First-principles data

Q: What does PET-MAD-S 1.6 (machine-learned potential) give for orthorhombic MgSnF₄ (Pmn2₁, orthorhombic) (remark: doubtful: it includes the strain energy of another functional's geometry)?
A: The E_f is -2.9 eV per atom.